Relaxed structures from a DFT study of these cases:
- MoO2Cl2 adsorbed on a full inhibitor layer of (dimethylamino)dimethyl(3,3,3-trifluoropropyl)silane (bound by SiMe2(C2H4CF3)(NMe2) + H* → SiC5H10F3* + C2H7N; 1.8 per nm²) on amorphous Al2O3 with 7.2 OH per nm²
- the reaction O-H* + MoO2Cl2 → O-MoO2Cl* + HCl at a full inhibitor layer of (dimethylamino)dimethyl(3,3,3-trifluoropropyl)silane (bound by SiMe2(C2H4CF3)(NMe2) + H* → SiC5H10F3* + C2H7N; 1.8 per nm²) on amorphous Al2O3 with 7.2 OH per nm²
- the reaction O-[C5H10F3Si]* + MoO2Cl2 → O-MoOCl2(O[C5H10F3Si])* at a full inhibitor layer of (dimethylamino)dimethyl(3,3,3-trifluoropropyl)silane (bound by SiMe2(C2H4CF3)(NMe2) + H* → SiC5H10F3* + C2H7N; 1.8 per nm²) on amorphous Al2O3 with 7.2 OH per nm²
- MoO2Cl2 adsorbed on a full inhibitor layer of (dimethylamino)dimethyl(3,3,3-trifluoropropyl)silane (bound by SiMe2(C2H4CF3)(NMe2) + H* → SiC5H10F3* + C2H7N; 1.8 per nm²), less one molecule per cell, on amorphous Al2O3 with 7.2 OH per nm²
- the reaction O-H* + MoO2Cl2 → O-MoO2Cl* + HCl at a full inhibitor layer of (dimethylamino)dimethyl(3,3,3-trifluoropropyl)silane (bound by SiMe2(C2H4CF3)(NMe2) + H* → SiC5H10F3* + C2H7N; 1.8 per nm²), less one molecule per cell, on amorphous Al2O3 with 7.2 OH per nm²
- the reaction O-[C5H10F3Si]* + MoO2Cl2 → O-MoO2Cl* + [C5H10F3Si]Cl at a full inhibitor layer of (dimethylamino)dimethyl(3,3,3-trifluoropropyl)silane (bound by SiMe2(C2H4CF3)(NMe2) + H* → SiC5H10F3* + C2H7N; 1.8 per nm²), less one molecule per cell, on amorphous Al2O3 with 7.2 OH per nm²

They can include metastable forms and reference structures, such as a clean host or a free molecule. Learned potentials proposed many of the starting structures, and made any amorphous part.

A slab (Al36C10Cl2F6H32MoO63Si2), relaxed in r2SCAN+rVV10 with the first 52 atoms held:
152
Lattice="10.3634 0 0 -0.0736 10.699 0 0 0 30" pbc="T T F"
H 0.559 4.656 6
H 9.607 0.713 6.199
H 5.632 10.403 6.731
O 0.467 5.129 6.829
O 9.748 10.666 6.761
H 9.216 6.821 7.071
O 5.081 10.394 7.52
H 5.85 3.325 7.611
H 1.074 0.032 7.696
O 8.667 6.339 7.703
O 9.895 2.857 7.856
O 7.309 9.059 7.923
O 7.394 1.112 8.008
O 5.21 2.731 8.013
O 2.407 3.369 8.13
Al 9.449 4.684 8.081
Al 1.776 5.05 8.104
O 2.843 6.349 8.106
Al 8.641 10.293 8.097
O 1.708 0.529 8.281
Al 1.059 2.227 8.485
Al 5.694 1.061 8.626
O 7.882 4.029 8.639
O 9.609 8.793 8.656
Al 8.473 2.212 8.85
Al 5.698 9.097 8.78
Al 8.071 7.672 8.858
O 3.776 9.044 9.201
Al 3.864 3.176 9.336
O 0.419 4.942 9.326
O 9.387 0.712 9.424
Al 3.141 7.388 9.432
O 4.031 1.361 9.509
O 6.329 7.542 9.528
Al 2.936 10.63 9.5
O 5.972 10.427 9.972
Al 6.879 4.149 10.114
O 0.801 2.328 10.245
O 5.134 4.168 10.174
Al 10.305 8.272 10.16
O 1.593 7.613 10.329
O 9.011 7.104 10.36
O 7.605 2.534 10.503
O 2.728 4.054 10.619
Al 0.226 0.58 10.739
O 4.096 6.629 10.674
Al 0.954 4.024 10.781
O 1.936 10.629 10.955
O 7.274 5.504 11.122
Al 5.875 6.843 11.183
O 9.971 9.604 11.252
Al 4.009 4.947 11.604
Al 5.884 10.112 11.64
Al 8.887 5.934 11.717
O 10.079 4.567 11.972
Al 7.998 1.81 12.092
Al 1.984 7.281 12.083
O 9.727 1.335 12.165
O 6.376 8.438 12.182
O 4.369 10.52 12.476
O 6.872 0.539 12.593
O 2.474 5.654 12.568
O 5.234 5.987 12.622
O 0.275 7.455 12.686
Al 2.536 10.392 12.692
O 4.498 3.619 12.82
Al 10.077 9.159 12.91
O 2.738 8.524 13.076
O 2.256 1.471 13.244
O 7.603 3.083 13.215
O 8.633 5.948 13.533
O 0.884 10.247 13.526
Al 0.36 1.232 13.671
Al 3.469 2.563 13.751
Al 9.736 4.395 13.848
Al 6.007 3.288 13.87
Al 7.06 8.47 13.859
Al 5.285 0.214 14.031
O 8.803 8.633 13.979
Al 2.278 5.416 14.303
Al 5.151 6.127 14.326
O 0.164 2.869 14.391
O 4.968 1.883 14.467
Al 9.966 7.075 14.461
O 0.584 5.548 14.566
O 9.3 0.801 14.749
O 2.57 3.721 14.795
O 6.506 7.126 14.827
O 6.513 9.913 14.775
H 1.629 3.354 14.879
O 6.037 4.704 14.943
O 3.513 6.568 14.881
O 3.753 10.062 14.868
Al 2.828 8.352 14.955
Al 7.642 5.626 15.174
O 0.985 8.08 15.206
O 8.68 4.194 15.362
Al 7.948 0.068 15.541
Al 9.024 2.47 15.538
O 7.308 1.746 15.838
H 3.662 10.249 15.817
O 8.909 6.756 15.938
H 0.868 8.336 16.133
H 8.661 7.471 16.532
O 2.996 8.583 16.702
H 6.983 1.891 16.763
H 6.078 8.083 17.092
O 8.428 10.062 17.055
O 9.61 1.994 17.153
H 4.155 5.685 17.537
H 2.049 3.554 17.568
F 7.198 5.302 17.614
H 5.601 9.7 17.65
H 7.766 9.66 17.635
H 9.802 4.479 17.792
C 5.574 8.631 17.891
Si 3.779 8.108 18.048
H 2.529 6 18.139
O 0.586 10.653 18.118
C 3.583 6.265 18.267
H 2.275 2.034 18.43
Mo 9.631 0.809 18.526
C 2.175 3.114 18.559
F 8.146 6.974 18.646
Cl 7.093 1.56 18.767
H 6.123 8.493 18.826
H 3.395 0.324 18.895
C 9.924 4.724 18.851
H 0.06 5.7 18.885
C 7.611 5.754 18.858
H 3.109 3.486 18.981
H 3.892 5.934 19.26
C 8.56 4.811 19.531
H 2.009 8.972 19.546
H 8.06 3.839 19.561
F 6.485 5.932 19.56
C 3.104 8.968 19.574
Si 0.708 3.469 19.654
C 3.627 10.393 19.734
O 10.179 2.037 19.76
H 4.718 10.43 19.782
Cl 8.789 9.878 20.031
H 3.399 8.375 20.447
H 8.648 5.171 20.559
C 3.21 0.369 20.983
F 1.863 0.475 21.022
F 3.696 1.629 21.089
C 1.142 3.958 21.384
H 1.668 4.917 21.389
H 1.794 3.214 21.843
H 0.252 4.057 22.007
F 3.507 10.412 22.098

A slab (Al36C5Cl2F3H23MoO63Si), relaxed in r2SCAN+rVV10 with the first 52 atoms held:
134
Lattice="10.3634 0 0 -0.0736 10.699 0 0 0 27.5" pbc="T T F"
H 0.559 4.656 6
H 9.607 0.713 6.199
H 5.632 10.403 6.731
O 0.467 5.129 6.829
O 9.748 10.666 6.761
H 9.216 6.821 7.071
O 5.081 10.394 7.52
H 5.85 3.325 7.611
H 1.074 0.032 7.696
O 8.667 6.339 7.703
O 9.895 2.857 7.856
O 7.309 9.059 7.923
O 7.394 1.112 8.008
O 5.21 2.731 8.013
O 2.407 3.369 8.13
Al 9.449 4.684 8.081
Al 1.776 5.05 8.104
O 2.843 6.349 8.106
Al 8.641 10.293 8.097
O 1.708 0.529 8.281
Al 1.059 2.227 8.485
Al 5.694 1.061 8.626
O 7.882 4.029 8.639
O 9.609 8.793 8.656
Al 8.473 2.212 8.85
Al 5.698 9.097 8.78
Al 8.071 7.672 8.858
O 3.776 9.044 9.201
Al 3.864 3.176 9.336
O 0.419 4.942 9.326
O 9.387 0.712 9.424
Al 3.141 7.388 9.432
O 4.031 1.361 9.509
O 6.329 7.542 9.528
Al 2.936 10.63 9.5
O 5.972 10.427 9.972
Al 6.879 4.149 10.114
O 0.801 2.328 10.245
O 5.134 4.168 10.174
Al 10.305 8.272 10.16
O 1.593 7.613 10.329
O 9.011 7.104 10.36
O 7.605 2.534 10.503
O 2.728 4.054 10.619
Al 0.226 0.58 10.739
O 4.096 6.629 10.674
Al 0.954 4.024 10.781
O 1.936 10.629 10.955
O 7.274 5.504 11.122
Al 5.875 6.843 11.183
O 9.971 9.604 11.252
Al 4.009 4.947 11.604
Al 5.903 10.126 11.648
Al 8.883 5.935 11.71
O 10.05 4.549 11.952
Al 8.031 1.816 12.085
Al 1.993 7.261 12.074
O 9.757 1.322 12.222
O 6.373 8.446 12.192
O 4.398 10.52 12.521
O 6.916 0.551 12.569
O 2.475 5.644 12.563
O 5.232 5.967 12.612
O 0.282 7.438 12.673
Al 2.554 10.396 12.692
O 4.531 3.554 12.763
Al 10.092 9.136 12.893
O 2.754 8.524 13.05
O 7.669 3.116 13.196
O 2.309 1.426 13.325
O 8.603 5.937 13.522
O 0.889 10.218 13.536
Al 0.407 1.201 13.726
Al 3.498 2.588 13.824
Al 6.032 3.32 13.78
Al 9.633 4.368 13.815
Al 7.065 8.497 13.874
O 8.814 8.638 13.95
Al 5.31 0.211 14.076
Al 2.259 5.341 14.305
Al 5.147 6.118 14.315
O 0.278 2.916 14.358
Al 9.971 7.048 14.446
O 5.067 1.897 14.504
O 0.543 5.513 14.518
H 1.224 3.255 14.669
O 2.614 3.727 14.779
O 6.481 7.146 14.811
O 6.591 9.981 14.791
O 6.053 4.698 14.899
O 3.502 6.555 14.855
Al 2.856 8.311 14.888
O 3.771 9.991 14.939
O 9.44 0.902 14.974
Al 7.63 5.651 15.194
O 1.03 8.053 15.205
O 8.649 4.156 15.375
Al 8.038 10.643 15.656
H 3.642 10.346 15.844
Al 9.188 2.52 15.858
O 8.898 6.799 15.919
H 0.81 8.325 16.115
O 7.599 1.569 16.317
H 8.602 7.645 16.329
O 3.177 8.259 16.745
O 8.44 9.397 16.783
H 6.854 1.801 16.873
H 1.264 5.474 16.988
H 3.379 7.359 17.031
O 10.135 2.643 17.28
F 6.753 5.891 17.328
H 9.184 9.518 17.382
O 3.146 0.021 17.496
H 2.48 4.262 17.456
C 1.621 4.84 17.806
H 7.682 3.526 17.921
O 0.855 9.069 17.862
H 9.179 5.67 17.95
Si 0.225 3.74 18.393
Mo 2.45 9.395 18.369
F 5.439 4.611 18.494
C 6.638 5.211 18.547
H 1.954 5.489 18.621
C 7.77 4.247 18.736
C 9.141 4.913 18.739
F 6.583 6.164 19.472
Cl 3.679 7.724 19.45
H 7.567 3.707 19.664
H 9.302 5.439 19.685
H 1.66 2.305 19.784
C 0.742 2.871 19.953
H -0.015 2.165 20.303
Cl 2.088 10.338 20.408
H 0.937 3.586 20.757

A slab (Al36C5Cl2F3H23MoO63Si), relaxed in r2SCAN+rVV10 with the first 52 atoms held:
134
Lattice="10.3634 0 0 -0.0736 10.699 0 0 0 27.5" pbc="T T F"
H 0.559 4.656 6
H 9.607 0.713 6.199
H 5.632 10.403 6.731
O 0.467 5.129 6.829
O 9.748 10.666 6.761
H 9.216 6.821 7.071
O 5.081 10.394 7.52
H 5.85 3.325 7.611
H 1.074 0.032 7.696
O 8.667 6.339 7.703
O 9.895 2.857 7.856
O 7.309 9.059 7.923
O 7.394 1.112 8.008
O 5.21 2.731 8.013
O 2.407 3.369 8.13
Al 9.449 4.684 8.081
Al 1.776 5.05 8.104
O 2.843 6.349 8.106
Al 8.641 10.293 8.097
O 1.708 0.529 8.281
Al 1.059 2.227 8.485
Al 5.694 1.061 8.626
O 7.882 4.029 8.639
O 9.609 8.793 8.656
Al 8.473 2.212 8.85
Al 5.698 9.097 8.78
Al 8.071 7.672 8.858
O 3.776 9.044 9.201
Al 3.864 3.176 9.336
O 0.419 4.942 9.326
O 9.387 0.712 9.424
Al 3.141 7.388 9.432
O 4.031 1.361 9.509
O 6.329 7.542 9.528
Al 2.936 10.63 9.5
O 5.972 10.427 9.972
Al 6.879 4.149 10.114
O 0.801 2.328 10.245
O 5.134 4.168 10.174
Al 10.305 8.272 10.16
O 1.593 7.613 10.329
O 9.011 7.104 10.36
O 7.605 2.534 10.503
O 2.728 4.054 10.619
Al 0.226 0.58 10.739
O 4.096 6.629 10.674
Al 0.954 4.024 10.781
O 1.936 10.629 10.955
O 7.274 5.504 11.122
Al 5.875 6.843 11.183
O 9.971 9.604 11.252
Al 4.009 4.947 11.604
Al 5.902 10.12 11.644
Al 8.883 5.935 11.716
O 10.057 4.554 11.959
Al 8.026 1.817 12.088
Al 1.993 7.263 12.073
O 9.753 1.325 12.214
O 6.376 8.444 12.195
O 4.396 10.523 12.506
O 6.902 0.553 12.575
O 2.477 5.647 12.563
O 5.231 5.973 12.614
O 0.285 7.438 12.676
Al 2.556 10.405 12.689
O 4.527 3.56 12.763
Al 10.095 9.137 12.894
O 2.751 8.529 13.043
O 7.663 3.116 13.197
O 2.31 1.434 13.322
O 8.61 5.936 13.533
O 0.888 10.226 13.535
Al 0.399 1.208 13.719
Al 3.499 2.592 13.829
Al 6.029 3.324 13.778
Al 9.647 4.377 13.828
Al 7.067 8.489 13.879
O 8.815 8.636 13.949
Al 5.328 0.221 14.05
Al 2.267 5.348 14.302
Al 5.152 6.121 14.317
O 0.287 2.919 14.356
Al 9.971 7.053 14.449
O 5.067 1.898 14.497
O 0.555 5.523 14.542
H 1.224 3.253 14.673
O 2.628 3.74 14.792
O 6.483 7.146 14.83
O 6.59 9.975 14.787
O 9.405 0.912 14.935
O 6.054 4.7 14.894
O 3.502 6.567 14.861
Al 2.863 8.325 14.879
O 3.791 9.985 14.92
Al 7.633 5.644 15.234
O 1.03 8.076 15.203
O 8.666 4.151 15.384
Al 8.025 10.651 15.648
H 3.711 10.337 15.834
Al 9.159 2.504 15.857
O 8.907 6.811 15.923
H 0.785 8.434 16.071
O 7.567 1.573 16.303
H 8.624 7.655 16.344
O 3.165 8.289 16.747
O 8.47 9.421 16.78
H 6.845 1.807 16.887
H 3.307 7.386 17.055
F 6.902 5.555 17.242
O 10.108 2.48 17.276
H 2.349 4.163 17.401
H 9.183 9.599 17.4
O 3.438 0.035 17.476
H 9.74 5.372 17.565
O 0.939 9.453 17.873
H 2.695 2.725 18.351
C 2.135 3.665 18.35
Mo 2.566 9.503 18.352
Si 0.311 3.334 18.536
C 9.72 4.965 18.58
C 7.286 5.773 18.596
F 7.716 7.026 18.648
H 7.874 3.782 18.685
C 8.278 4.738 19.037
H 2.517 4.288 19.163
H 10.2 5.705 19.226
F 6.128 5.698 19.254
Cl 3.344 7.566 19.439
H 0.393 1.401 20.071
C 10.322 2.401 20.113
H 8.215 4.713 20.127
H 9.248 2.279 20.279
Cl 2.499 10.512 20.397
H 0.378 2.904 20.988

A slab (Al36C5Cl2F3H23MoO63Si), relaxed in r2SCAN+rVV10 with the first 52 atoms held:
134
Lattice="10.3634 0 0 -0.0736 10.699 0 0 0 27.5" pbc="T T F"
H 0.559 4.656 6
H 9.607 0.713 6.199
H 5.632 10.403 6.731
O 0.467 5.129 6.829
O 9.748 10.666 6.761
H 9.216 6.821 7.071
O 5.081 10.394 7.52
H 5.85 3.325 7.611
H 1.074 0.032 7.696
O 8.667 6.339 7.703
O 9.895 2.857 7.856
O 7.309 9.059 7.923
O 7.394 1.112 8.008
O 5.21 2.731 8.013
O 2.407 3.369 8.13
Al 9.449 4.684 8.081
Al 1.776 5.05 8.104
O 2.843 6.349 8.106
Al 8.641 10.293 8.097
O 1.708 0.529 8.281
Al 1.059 2.227 8.485
Al 5.694 1.061 8.626
O 7.882 4.029 8.639
O 9.609 8.793 8.656
Al 8.473 2.212 8.85
Al 5.698 9.097 8.78
Al 8.071 7.672 8.858
O 3.776 9.044 9.201
Al 3.864 3.176 9.336
O 0.419 4.942 9.326
O 9.387 0.712 9.424
Al 3.141 7.388 9.432
O 4.031 1.361 9.509
O 6.329 7.542 9.528
Al 2.936 10.63 9.5
O 5.972 10.427 9.972
Al 6.879 4.149 10.114
O 0.801 2.328 10.245
O 5.134 4.168 10.174
Al 10.305 8.272 10.16
O 1.593 7.613 10.329
O 9.011 7.104 10.36
O 7.605 2.534 10.503
O 2.728 4.054 10.619
Al 0.226 0.58 10.739
O 4.096 6.629 10.674
Al 0.954 4.024 10.781
O 1.936 10.629 10.955
O 7.274 5.504 11.122
Al 5.875 6.843 11.183
O 9.971 9.604 11.252
Al 4.009 4.947 11.604
Al 5.9 10.119 11.643
Al 8.883 5.935 11.717
O 10.057 4.554 11.96
Al 8.025 1.817 12.089
Al 1.993 7.263 12.073
O 9.751 1.324 12.215
O 6.377 8.444 12.195
O 4.395 10.524 12.502
O 6.896 0.555 12.577
O 2.477 5.648 12.563
O 5.231 5.974 12.614
O 0.284 7.439 12.676
Al 2.556 10.405 12.69
O 4.526 3.56 12.762
Al 10.096 9.138 12.895
O 2.751 8.529 13.043
O 7.662 3.117 13.196
O 2.309 1.435 13.323
O 8.61 5.937 13.534
O 0.889 10.227 13.535
Al 0.4 1.208 13.72
Al 3.498 2.593 13.83
Al 6.029 3.327 13.776
Al 9.647 4.378 13.828
Al 7.068 8.49 13.88
O 8.816 8.638 13.949
Al 5.335 0.225 14.043
Al 2.267 5.349 14.303
Al 5.152 6.122 14.318
O 0.287 2.92 14.356
O 5.069 1.9 14.496
O 0.555 5.524 14.542
Al 9.972 7.053 14.45
H 1.225 3.254 14.673
O 2.628 3.741 14.792
O 6.483 7.146 14.829
O 6.592 9.976 14.787
O 9.408 0.911 14.939
O 6.053 4.701 14.893
O 3.503 6.567 14.861
Al 2.864 8.328 14.878
O 3.791 9.989 14.912
Al 7.633 5.645 15.233
O 1.032 8.077 15.203
O 8.665 4.152 15.383
Al 8.027 10.651 15.651
H 3.708 10.345 15.824
Al 9.16 2.506 15.858
O 8.906 6.811 15.924
H 0.789 8.428 16.074
O 7.569 1.574 16.304
H 8.623 7.655 16.346
O 3.17 8.294 16.744
O 8.471 9.421 16.781
H 6.831 1.817 16.864
H 3.319 7.393 17.054
F 6.896 5.556 17.239
O 10.112 2.486 17.275
H 2.331 4.232 17.412
H 9.183 9.598 17.403
O 3.428 0.043 17.467
H 9.724 5.38 17.571
O 0.941 9.445 17.884
H 2.695 2.759 18.302
C 2.129 3.695 18.343
Mo 2.572 9.506 18.351
Si 0.31 3.345 18.534
C 9.704 4.966 18.583
C 7.266 5.757 18.6
H 7.867 3.769 18.672
F 7.685 7.012 18.673
C 8.263 4.725 19.034
H 2.516 4.289 19.175
F 6.104 5.662 19.246
H 10.176 5.706 19.235
Cl 3.366 7.568 19.431
H 0.443 1.427 20.091
C 10.334 2.41 20.113
H 8.197 4.688 20.124
H 9.263 2.249 20.262
Cl 2.52 10.51 20.398
H 0.354 2.939 20.989

A slab (Al36C5F3H23O61Si), relaxed in r2SCAN+rVV10 with the first 52 atoms held:
129
Lattice="10.3634 0 0 -0.0736 10.699 0 0 0 27.5" pbc="T T F"
H 0.559 4.656 6
H 9.607 0.713 6.199
H 5.632 10.403 6.731
O 0.467 5.129 6.829
O 9.748 10.666 6.761
H 9.216 6.821 7.071
O 5.081 10.394 7.52
H 5.85 3.325 7.611
H 1.074 0.032 7.696
O 8.667 6.339 7.703
O 9.895 2.857 7.856
O 7.309 9.059 7.923
O 7.394 1.112 8.008
O 5.21 2.731 8.013
O 2.407 3.369 8.13
Al 9.449 4.684 8.081
Al 1.776 5.05 8.104
O 2.843 6.349 8.106
Al 8.641 10.293 8.097
O 1.708 0.529 8.281
Al 1.059 2.227 8.485
Al 5.694 1.061 8.626
O 7.882 4.029 8.639
O 9.609 8.793 8.656
Al 8.473 2.212 8.85
Al 5.698 9.097 8.78
Al 8.071 7.672 8.858
O 3.776 9.044 9.201
Al 3.864 3.176 9.336
O 0.419 4.942 9.326
O 9.387 0.712 9.424
Al 3.141 7.388 9.432
O 4.031 1.361 9.509
O 6.329 7.542 9.528
Al 2.936 10.63 9.5
O 5.972 10.427 9.972
Al 6.879 4.149 10.114
O 0.801 2.328 10.245
O 5.134 4.168 10.174
Al 10.305 8.272 10.16
O 1.593 7.613 10.329
O 9.011 7.104 10.36
O 7.605 2.534 10.503
O 2.728 4.054 10.619
Al 0.226 0.58 10.739
O 4.096 6.629 10.674
Al 0.954 4.024 10.781
O 1.936 10.629 10.955
O 7.274 5.504 11.122
Al 5.875 6.843 11.183
O 9.971 9.604 11.252
Al 4.009 4.947 11.604
Al 5.896 10.125 11.643
Al 8.888 5.937 11.709
O 10.047 4.545 11.95
Al 8.032 1.816 12.082
Al 1.991 7.263 12.081
O 9.756 1.323 12.222
O 6.37 8.448 12.193
O 4.394 10.537 12.504
O 6.901 0.561 12.569
O 2.476 5.645 12.567
O 5.234 5.966 12.618
O 0.267 7.422 12.66
Al 2.557 10.388 12.686
O 4.526 3.549 12.755
Al 10.095 9.125 12.895
O 2.746 8.528 13.057
O 7.673 3.122 13.19
O 2.318 1.419 13.334
O 8.599 5.929 13.523
O 0.889 10.215 13.527
Al 0.418 1.195 13.722
Al 3.505 2.584 13.831
Al 6.032 3.339 13.754
Al 9.636 4.358 13.807
Al 7.063 8.494 13.873
O 8.812 8.631 13.957
Al 5.338 0.225 14.05
Al 2.261 5.347 14.312
Al 5.134 6.13 14.325
O 0.28 2.91 14.354
Al 9.962 7.032 14.444
O 5.097 1.913 14.508
O 0.538 5.497 14.522
H 1.227 3.254 14.664
O 2.615 3.726 14.782
O 6.485 7.143 14.816
O 6.621 9.99 14.776
O 6.049 4.7 14.895
O 3.495 6.555 14.872
Al 2.853 8.319 14.928
O 3.888 9.98 14.914
O 9.458 0.891 14.973
Al 7.627 5.64 15.175
O 0.996 8.029 15.163
O 8.646 4.144 15.372
Al 8.051 10.642 15.641
Al 9.186 2.51 15.836
O 8.89 6.773 15.928
H 3.9 10.019 15.889
H 0.878 8.275 16.09
O 7.601 1.563 16.326
H 8.605 7.615 16.343
H 6.714 1.887 16.494
O 3.004 8.581 16.693
O 8.463 9.411 16.793
H 1.402 5.313 17.156
O 10.131 2.578 17.265
H 3.16 7.826 17.259
F 6.768 5.811 17.377
H 2.529 4.038 17.636
H 8.928 9.653 17.595
H 9.203 5.524 17.922
H 7.67 3.408 18.021
C 1.684 4.642 17.974
Si 0.208 3.597 18.447
F 5.45 4.533 18.536
C 6.649 5.136 18.585
C 7.776 4.171 18.796
C 9.158 4.817 18.756
H 2.018 5.257 18.815
F 6.583 6.095 19.514
H 9.333 5.394 19.669
H 1.376 1.891 19.8
H 7.58 3.676 19.75
C 0.572 2.607 19.987
H 10.06 2.036 20.309
H 0.88 3.245 20.818

A slab (Al36C5F3H23O61Si), relaxed in r2SCAN+rVV10 with the first 52 atoms held:
129
Lattice="10.3634 0 0 -0.0736 10.699 0 0 0 27.5" pbc="T T F"
H 0.559 4.656 6
H 9.607 0.713 6.199
H 5.632 10.403 6.731
O 0.467 5.129 6.829
O 9.748 10.666 6.761
H 9.216 6.821 7.071
O 5.081 10.394 7.52
H 5.85 3.325 7.611
H 1.074 0.032 7.696
O 8.667 6.339 7.703
O 9.895 2.857 7.856
O 7.309 9.059 7.923
O 7.394 1.112 8.008
O 5.21 2.731 8.013
O 2.407 3.369 8.13
Al 9.449 4.684 8.081
Al 1.776 5.05 8.104
O 2.843 6.349 8.106
Al 8.641 10.293 8.097
O 1.708 0.529 8.281
Al 1.059 2.227 8.485
Al 5.694 1.061 8.626
O 7.882 4.029 8.639
O 9.609 8.793 8.656
Al 8.473 2.212 8.85
Al 5.698 9.097 8.78
Al 8.071 7.672 8.858
O 3.776 9.044 9.201
Al 3.864 3.176 9.336
O 0.419 4.942 9.326
O 9.387 0.712 9.424
Al 3.141 7.388 9.432
O 4.031 1.361 9.509
O 6.329 7.542 9.528
Al 2.936 10.63 9.5
O 5.972 10.427 9.972
Al 6.879 4.149 10.114
O 0.801 2.328 10.245
O 5.134 4.168 10.174
Al 10.305 8.272 10.16
O 1.593 7.613 10.329
O 9.011 7.104 10.36
O 7.605 2.534 10.503
O 2.728 4.054 10.619
Al 0.226 0.58 10.739
O 4.096 6.629 10.674
Al 0.954 4.024 10.781
O 1.936 10.629 10.955
O 7.274 5.504 11.122
Al 5.875 6.843 11.183
O 9.971 9.604 11.252
Al 4.009 4.947 11.604
Al 5.894 10.125 11.644
Al 8.888 5.937 11.708
O 10.047 4.545 11.95
Al 8.031 1.816 12.083
Al 1.992 7.263 12.081
O 9.755 1.321 12.223
O 6.371 8.449 12.193
O 4.393 10.537 12.505
O 6.899 0.561 12.571
O 2.476 5.645 12.567
O 5.234 5.966 12.618
O 0.268 7.422 12.66
Al 2.556 10.388 12.686
O 4.526 3.551 12.756
Al 10.095 9.123 12.895
O 2.745 8.528 13.058
O 7.672 3.122 13.189
O 2.317 1.418 13.336
O 8.599 5.929 13.521
O 0.888 10.214 13.527
Al 0.417 1.195 13.723
Al 3.505 2.584 13.831
Al 6.031 3.339 13.756
Al 9.635 4.358 13.806
Al 7.064 8.495 13.873
O 8.813 8.628 13.956
Al 5.34 0.225 14.051
Al 2.26 5.347 14.311
Al 5.134 6.13 14.325
O 0.28 2.91 14.355
Al 9.962 7.032 14.445
O 5.096 1.913 14.507
O 0.538 5.496 14.52
H 1.226 3.253 14.664
O 2.616 3.726 14.782
O 6.485 7.144 14.815
O 6.622 9.989 14.778
O 6.047 4.7 14.898
O 3.496 6.554 14.871
Al 2.855 8.318 14.929
O 3.892 9.978 14.917
O 9.459 0.892 14.976
Al 7.627 5.641 15.168
O 0.998 8.026 15.166
O 8.644 4.146 15.368
Al 8.05 10.645 15.644
Al 9.187 2.513 15.837
O 8.887 6.77 15.93
H 3.908 10.016 15.891
H 0.892 8.248 16.1
O 7.6 1.567 16.321
H 8.599 7.612 16.343
H 6.719 1.886 16.522
O 3.007 8.571 16.694
O 8.459 9.415 16.796
H 1.326 5.378 17.129
H 3.173 7.809 17.25
O 10.127 2.598 17.268
F 6.742 5.845 17.405
H 2.492 4.133 17.597
H 8.974 9.65 17.569
C 1.636 4.717 17.944
H 7.659 3.43 17.97
H 9.166 5.555 17.955
Si 0.193 3.634 18.44
F 5.423 4.504 18.491
C 6.612 5.123 18.581
C 7.747 4.163 18.774
C 9.121 4.825 18.769
H 1.962 5.344 18.779
F 6.518 6.04 19.549
H 7.547 3.632 19.708
H 9.279 5.38 19.7
H 1.379 1.92 19.765
C 0.6 2.657 19.977
H 10.09 2.112 20.345
H 0.957 3.3 20.785
